First-principles data

## isolated neutral Hg–Pb diatomic system, lowest state found, impact parameter b = 0, vs. E$_{cm}$
scalar-relativistic Hartree-Fock results
remark: not checked against measurements; lacks spin-orbit coupling, which matters here
distance of closest approach at 1 eV: 2.445 Å
distance of closest approach at 3 eV: 2.195 Å
distance of closest approach at 10 eV: 1.903 Å
distance of closest approach at 30 eV: 1.634 Å
distance of closest approach at 100 eV: 1.343 Å